Computed values

RaO(11-20) surface (P63/mmc), 7.8 Å film by r2SCAN+SOC (remark: doubtful: it includes the strain energy of another functional's geometry) → surface energy 0.44 J/m2
AlZnAuSc(110) surface (F-43m), 9.1 Å film by r²SCAN → surface energy 1.13 J/m2
VTiGe(001) surface (I4/mmm), 20.8 Å film by optB88-vdW (remark: doubtful: it includes the strain energy of another functional's geometry) → surface energy 1.80 J/m2
BaRuP (P4/nmm), (101) surface, 7.4 Å film by PBEsol → surface energy 0.98 J/m2